DFT results

Within transition-state theory on r2SCAN+rVV10, the reaction [C2H2N3]* + Hf(NMe2)4 → NMe2* + [C2H2N3]Hf(NMe2)3 (Hf(NMe2)4 = tetrakis(dimethylamido)hafnium) at a full inhibitor layer of 1,2,4-triazole (bound by triazole + OH* → C2H2N3* + H2O; 3.4 per nm²), less one molecule per cell, on non-crystalline SiO2 with 4.1 surface OH groups per square nanometer (1.45 nm² cell, gas at 10 Pa) (remark: not checked against measurements; one patch of a glass that a learned potential made; the slab has a lower form; with estimated vibrations) is found to have a log10 of the net rate per site in s⁻¹, ignoring competing reactions (150 °C) of 2.5, a log10 of the net rate per site in s⁻¹, ignoring competing reactions (250 °C) of 1.0 and a log10 of the net rate per site in s⁻¹, ignoring competing reactions (350 °C) of 0.0.

Within transition-state theory on r2SCAN+rVV10, the reaction N-[C3H7Cl2Si]* + Hf(NMe2)4 → N-Hf(NMe2)3* + [C3H7Cl2Si]NMe2 (Hf(NMe2)4 = tetrakis(dimethylamido)hafnium) at a full inhibitor layer of trichloro(propyl)silane (bound by Si(nPr)Cl3 + H* → SiC3H7Cl2* + HCl; 2.6 per nm²), less one molecule per cell, on a-Si3N4 with 4.3 NH2/nm² and 4.3 NH/nm² (1.16 nm² cell, gas at 10 Pa) (remark: not checked against measurements; a higher saddle may lie on the way; from a constrained structure, not a true saddle; its edge-sharing tetrahedra may be unusually reactive; one patch of a glass that a learned potential made; the separated products may be too high; the slab has a lower form; with estimated vibrations) is found to have a log10 of the net rate per site in s⁻¹, ignoring competing reactions (150 °C) of -32.9, a log10 of the net rate per site in s⁻¹, ignoring competing reactions (250 °C) of -27.9 and a log10 of the net rate per site in s⁻¹, ignoring competing reactions (350 °C) of -24.5.

Within transition-state theory on r2SCAN+rVV10, the reaction HfCp(NMe2)3 → C11H22HfN3* + H* (by C-H scission; HfCp(NMe2)3 = (cyclopentadienyl)tris(dimethylamido)hafnium) at a full inhibitor layer of butylphosphonic acid (bound by BuPO3H2 → PC4H10O3* + ½ H2; 5.7 per nm²) on clean Ru(0001) (1.57 nm² cell, gas at 10 Pa) (remark: not checked against measurements; a surface atom is drawn up, over an unknown barrier; from a constrained structure, not a true saddle; the final products' energy is unknown; the reference layer relaxed to a lower form; with estimated vibrations) is found to have a log10 of the net rate per site in s⁻¹, ignoring competing reactions (150 °C) of -100.1, a log10 of the net rate per site in s⁻¹, ignoring competing reactions (250 °C) of -82.3 and a log10 of the net rate per site in s⁻¹, ignoring competing reactions (350 °C) of -70.2.